Calculated properties

Within r²SCAN+rVV10, Pu3TlK4Se8 (R-3m) is found to have a spin polarisation of current of -34 %. Ta4Eu5O15 (P-3m1) was studied in r2SCAN, where its spin polarisation of current equals 72 %. Within r²SCAN+U, Sn2Cr7Ga2Zn2Ba2O22 (P-3m1) is found to have a spin polarisation of current of 100 %. Within r²SCAN+rVV10, Sc3I7Cl (Cm) is found to have a spin polarisation of current of 100 %. U2LiK3Te6 (C2/m) was studied in r²SCAN+rVV10, where its spin polarisation of current equals 100 %. Pu3PbK3S8 (R-3m) was studied in r²SCAN+rVV10, where its spin polarisation of current equals 56 %. Eu3Bi2S4F4 (I4/mmm) was studied in r²SCAN+rVV10, where its spin polarisation of current equals -23 %. Pu2ClF6 (Immm) was studied in r²SCAN+U, where its spin polarisation of current equals 100 %. Ni3Nb(PO4)4 (Pm) was studied in r²SCAN+U, where its spin polarisation of current equals 100 %. Na3Ce2MnS6 (C2/m) was studied in r2SCAN, where its spin polarisation of current equals 100 %. Within r²SCAN+U+rVV10, K3Mn2Br8 (R-3m) is found to have a spin polarisation of current of 100 %. MnCuKBr5 (C2/c) was studied in r²SCAN+U+rVV10, where its spin polarisation of current equals 100 %. Within r2SCAN, Mn4RbS8 (R-3m) is found to have a spin polarisation of current of -43 %. Pu2LiBr6 (P-31m) was studied in r²SCAN+rVV10, where its spin polarisation of current equals 100 %. Pu2MnK3Se6 (C2/m) was studied in r²SCAN+rVV10, where its spin polarisation of current equals 100 %. NiCuFrF6 (Imma) was studied in r²SCAN+U, where its spin polarisation of current equals 100 %.